First-principles data

| crystal | space group | case | method | result |
|---|---|---|---|---|
| orthorhombic AlCo3Tc2 | Cmmm | - | r2SCAN | mass density 8.77 g cm⁻³; energy above the convex hull of competing phases 130 meV per atom; E_coh 5.13 eV atom⁻¹; density of states at the Fermi energy 0.40 per eV per atom |
| tetragonal Al2SiSe | I-42d | - | r2SCAN+rVV10 | mass density 2.87 g cm⁻³; energy above the convex hull of competing phases 74 meV per atom; E_coh 4.11 eV atom⁻¹ |
| tetragonal Fe4CaB4 | P4_2/n | - | r2SCAN | modulus of rigidity (G) 126 GPa; Young modulus 298 GPa |
| orthorhombic RbN2 | Immm | - | r2SCAN | mass density 2.89 g cm⁻³; energy above the convex hull of competing phases -33 meV per atom; E_coh 3.64 eV atom⁻¹; density of states at the Fermi energy 0.41 per eV per atom |
| cubic InPdTi6 | Pm-3 | - | derived from VASP (r2SCAN) and from the RPA on formation and cohesion (on r2SCAN's orbitals) | random-phase approximation energy of formation relative to the DFT value 0.046 eV atom⁻¹ |
| tetragonal TaTiC2 | P4/mmm | - | PBEsol+DMFT at 600 K with a fixed double counting, paramagnetic | paramagnetic DMFT band gap 0.0 eV; m*/m_DFT from DMFT 1.05; linear specific-heat coefficient γ (DMFT, per f.u.) 2.9 mJ/(mol K²); largest instantaneous local magnetic moment along one axis from DMFT 1.50 μB; maximum persistent local magnetic moment along one axis in the paramagnetic state (DMFT) 0.00 μB |
| tetragonal HgCuTe2 | I-42d | - | r2SCAN | average volume per atom 29.5 Å³ per atom |
| orthorhombic Al2SrSe4 | Cccm | - | r2SCAN | magnetization M 0.00 μ_B/atom |
| SrSiN2 | P21/c | - | r2SCAN | modulus of rigidity (G) 39 GPa; Young modulus 104 GPa |
| orthorhombic In5Ni(211) | Pmma | no spin | r2SCAN | specific surface energy 0.53 J m-2 |
| TlPt2S3 | P-3m1 | - | r2SCAN | modulus of rigidity (G) 21 GPa; Young modulus 52 GPa |
| triclinic Bi2S6O21 | P-1 | - | r2SCAN+rVV10 | calculated VBM–CBM gap 4.98 eV |